{"compound": "monoclinic ZrO2", "space_group": "P21/c", "system": "Ge on Zr's site next to a vacancy of O, charge +1, spin 1/2, on the O site with 3 Zr at a mean 2.09 Å, about C1 symmetry", "method": "r2SCAN on HSE06 geometries", "remark": "this charge is never the stable one", "total spin population on the Ge atoms [electrons]": 0.46, "total spin population on the O atoms [electrons]": 0.49, "total spin population on the Zr atoms [electrons]": 0.05}